Calculated properties

With optB88-vdW//r2SCAN+rVV10, we obtain for the reaction Hf(NMe2)4 → C8H23HfN4* + H* (by C-H scission; Hf(NMe2)4 = tetrakis(dimethylamido)hafnium) at a full inhibitor layer of benzaldehyde (bound by benzaldehyde → C7H5O* + ½ H2; 2.5 per nm²) on clean ruthenium (0001) surface (1.57 nm² of surface per supercell) (remark: not checked against measurements; the inhibitors move aside, over an unknown barrier) a saddle-point energy relative to the isolated reactants of -0.65 eV, a reaction barrier from the adsorbed state of 0.45 eV, a change in transition-state energy on inhibition, inhibited minus uninhibited, most favourable site on each surface of 2.07 eV and a ΔE_rxn (separated reactants → adsorbed products) of -1.33 eV. Calculations on wurtzite BeO with 25% Mg on the cation sublattice (no applied stress, one SQS realization with cell contents Be₃₆Mg₁₂O₄₈) with r2SCAN+rVV10 yield a (Z*_11 + Z*_22)/2 of Be, mean, with axis 3 along c of 1.82 e, an average Born effective charge of Be, ∥ c of 1.86 e, a (Z*_11 + Z*_22)/2 of Mg, mean, with axis 3 along c of 1.89 e, an average Born effective charge of Mg, ∥ c of 2.02 e, a (Z*_11 + Z*_22)/2 of O, mean, with axis 3 along c of -1.84 e and an average Born effective charge of O, ∥ c of -1.90 e. With RPBE//r2SCAN+rVV10, we obtain for the reaction SiH4(g) + H* → SiH3* + H2(g) (exchange with a surface group; the molecule's Si atom gives one of its own H atoms to the leaving group, and takes the surface's) at a surface Ge atom on H-covered Ge(111) (1.25 nm² cell) (remark: not checked against measurements) an energy barrier measured from the adsorbed state of 2.26 eV, an energy of the transition state above the separated reactants of 2.37 eV, a reverse activation energy from the adsorbed products of 2.44 eV and a max(E_j − E_i) over all states i and later states j of the reaction path, including the desorbed state of 2.37 eV. Calculations on gaseous GeEt2⁻ (doublet, anion of: diethylgermanium) with ωB97X-D3(BJ) yield a ZPVE of 3.484 eV.